According to r2SCAN+rVV10, F-43m AlP(110) on P-3m1 Cs2PtC2(10-10) has a work per unit area to separate the interface into two free surfaces of 0.342 J/m2, a minimum atom–atom distance between film and substrate of 3.59 Å and an interface dipole of 2.67 eV.
According to r2SCAN+rVV10, orthorhombic TiSi(210) deposited on hexagonal AlN(101̄0) (remark: this method failed a lab check: work of separation) has a work per unit area to separate the interface into two free surfaces of 2.08 J/m2.
According to r2SCAN+rVV10, P6322 CaTa4O11(11-20) on I41/amd CaCrO4(110) has a work per unit area to separate the interface into two free surfaces of 0.864 J/m2, a minimum atom–atom distance between film and substrate of 2.06 Å and an interface dipole of 1.81 eV.
At the r2SCAN+rVV10 level, tetragonal TiSb₂(110) deposited on tetragonal ZrSiO₄(110) (remark: this method failed a lab check: work of separation) shows a work per unit area to separate the interface into two free surfaces of 1.54 J/m2.
According to r2SCAN+rVV10, Cmcm Pd3S(001) on Fm-3m ScB12(110) has a work per unit area to separate the interface into two free surfaces of 3.28 J/m2, a minimum atom–atom distance between film and substrate of 1.91 Å and a Φ(Pd₃S) − Φ(ScB₁₂) of -1.08 eV.
According to r2SCAN+rVV10, W(110) on top of W₂C(111) (ζ-Fe2N type) has a reversible work per unit area to separate the interface into two free surfaces of 4.76 J/m2, a work of adhesion (capped at twice the metal surface energy) of 4.76 J/m2, a contact angle of 77.5 deg and an equilibrium interface separation deq of 1.63 Å.
At the r2SCAN+rVV10 level, Ta(110) on top of MgF₂(110) (rutile type) (remark: this method failed a lab check: a work of adhesion's change between two substrates) shows a reversible work per unit area to separate the interface into two free surfaces of 0.820 J/m2, a work of adhesion (capped at twice the metal surface energy) of 0.825 J/m2 and a contact angle of 135 deg.
At the r2SCAN+rVV10 level, hexagonal BN(0001) deposited on orthorhombic Ba₂PdF₆(111) shows a work per unit area to separate the interface into two free surfaces of 0.229 J/m2, a minimum atom–atom distance between film and substrate of 1.58 Å and an interface dipole of 0.0117 eV.
According to r2SCAN+rVV10, P63/mmc Co(0001) on P63/mmc Re(0001) has a work per unit area to separate the interface into two free surfaces of 4.76 J/m2, a minimum atom–atom distance between film and substrate of 2.45 Å and a Φ(Co) − Φ(Re) of 0.181 eV.
According to r2SCAN+rVV10, cubic YSb(100) deposited on cubic KCl(100) (remark: this method failed a lab check: work of separation) has a work per unit area to separate the interface into two free surfaces of 0.604 J/m2.
At the r2SCAN+rVV10 level, Cr(110) on top of Nb₂C(0001) (anti-CdI2 type) shows a reversible work per unit area to separate the interface into two free surfaces of 5.05 J/m2, a work of adhesion (capped at twice the metal surface energy) of 5.05 J/m2 and an equilibrium interface separation deq of 2.39 Å.
According to r2SCAN+rVV10, cubic ZnS(110) deposited on tetragonal Cu₂CdSnS₄(001) has a work per unit area to separate the interface into two free surfaces of 0.336 J/m2, a minimum atom–atom distance between film and substrate of 2.38 Å and an interface dipole of -0.415 eV.
According to r2SCAN+rVV10, P-3m1 CaMg2N2(0001) on Fm-3m HfO2(111) has a work per unit area to separate the interface into two free surfaces of 1.71 J/m2, a minimum atom–atom distance between film and substrate of 1.97 Å and an interface dipole of -0.976 eV.
At the r2SCAN+rVV10 level, cubic ScSe(100) deposited on cubic Nb₃Au(100) shows a work per unit area to separate the interface into two free surfaces of 2.05 J/m2, a minimum atom–atom distance between film and substrate of 2.90 Å and a Φ(ScSe) − Φ(Nb₃Au) of -1.05 eV.
At the r2SCAN+rVV10 level, orthorhombic PdGe(111) deposited on orthorhombic TiSi(001) shows a work per unit area to separate the interface into two free surfaces of 2.85 J/m2, a minimum atom–atom distance between film and substrate of 2.35 Å and a Φ(PdGe) − Φ(TiSi) of 0.521 eV.
At the r2SCAN+rVV10 level, orthorhombic SrCO₃(001) deposited on cubic ZnGa₂O₄(111) shows a work per unit area to separate the interface into two free surfaces of 1.82 J/m2, a minimum atom–atom distance between film and substrate of 2.03 Å and an interface dipole of -1.74 eV.
At the r2SCAN+rVV10 level, cubic BaS(100) deposited on cubic InSb(100) shows a work per unit area to separate the interface into two free surfaces of 0.601 J/m2, a minimum atom–atom distance between film and substrate of 2.61 Å and an interface dipole of -1.50 eV.
At the r2SCAN+rVV10 level, Ru(0001) on top of CaSnO₃(001) (orthorhombic perovskite type) (remark: this method failed a lab check: a work of adhesion's change between two substrates) shows a reversible work per unit area to separate the interface into two free surfaces of 2.28 J/m2, a work of adhesion (capped at twice the metal surface energy) of 2.28 J/m2 and a contact angle of 107 deg.
According to r2SCAN+rVV10, R-3m CdCl2(0001) on Immm CsS(010) has a work per unit area to separate the interface into two free surfaces of 0.171 J/m2, a minimum atom–atom distance between film and substrate of 3.22 Å and an interface dipole of 0.500 eV.
At the r2SCAN+rVV10 level, hexagonal MgB₂(0001) deposited on hexagonal Hf(0001) shows a work per unit area to separate the interface into two free surfaces of 6.95 J/m2, a minimum atom–atom distance between film and substrate of 2.41 Å and a Φ(MgB₂) − Φ(Hf) of 1.05 eV.
At the r2SCAN+rVV10 level, cubic Na₂S(111) deposited on cubic CdTe(111)B, coincidence cell 2 shows a work per unit area to separate the interface into two free surfaces of 0.685 J/m2, a minimum atom–atom distance between film and substrate of 2.64 Å and an interface dipole of -1.97 eV.
According to r2SCAN+rVV10, hexagonal C(0001) deposited on trigonal MgCl₂(0001) (remark: this method failed a lab check: work of separation) has a work per unit area to separate the interface into two free surfaces of 0.281 J/m2.
According to r2SCAN+rVV10, F-43m CuBr(110) on Pm-3m CsPbF3(110) has a work per unit area to separate the interface into two free surfaces of 0.242 J/m2, a minimum atom–atom distance between film and substrate of 1.98 Å and an interface dipole of 0.545 eV.
At the r2SCAN+rVV10 level, orthorhombic Zn₂SnO₄(100) [spinel (110)] deposited on tetragonal HfO₂(100) shows a work per unit area to separate the interface into two free surfaces of 2.19 J/m2, a minimum atom–atom distance between film and substrate of 1.95 Å and an interface dipole of 1.27 eV.
At the r2SCAN+rVV10 level, Fm-3m CaF2(110) on Pnma YFeO3(001), fit 2 shows a work per unit area to separate the interface into two free surfaces of 1.25 J/m2, a minimum atom–atom distance between film and substrate of 2.23 Å and an interface dipole of -1.46 eV.
At the r2SCAN+rVV10 level, I-42m Zr3GeO8(101) on P3121 GaPO4(10-10) shows a work per unit area to separate the interface into two free surfaces of 1.61 J/m2, a minimum atom–atom distance between film and substrate of 1.84 Å and an interface dipole of -2.93 eV.
At the r2SCAN+rVV10 level, hexagonal Co(0001) deposited on rhombohedral InF₃(0001) (remark: this method failed a lab check: work of separation) shows a work per unit area to separate the interface into two free surfaces of 0.833 J/m2.
According to r2SCAN+rVV10, cubic CdF₂(110) deposited on orthorhombic Ca₂GeO₄(010) has a work per unit area to separate the interface into two free surfaces of 1.49 J/m2, a minimum atom–atom distance between film and substrate of 2.18 Å and an interface dipole of -0.0736 eV.
According to r2SCAN+rVV10, hexagonal AlN(101̄0) deposited on rhombohedral NaNO₃(101̄4) has a work per unit area to separate the interface into two free surfaces of 1.12 J/m2, a minimum atom–atom distance between film and substrate of 1.94 Å and an interface dipole of 1.15 eV.
At the r2SCAN+rVV10 level, hexagonal Tm(101̄1) deposited on cubic Cs₂GeF₆(110), coincidence cell 2 (remark: this method failed a lab check: work of separation) shows a work per unit area to separate the interface into two free surfaces of 1.94 J/m2.
At the r2SCAN+rVV10 level, hexagonal PtSb(101̄0) deposited on orthorhombic BaTiO₃(010) (remark: this method failed a lab check: work of separation) shows a work per unit area to separate the interface into two free surfaces of 0.673 J/m2.
According to r2SCAN+rVV10, cubic AcH₂(111) deposited on trigonal MgBr₂(0001) (remark: this method failed a lab check: work of separation) has a work per unit area to separate the interface into two free surfaces of 0.229 J/m2.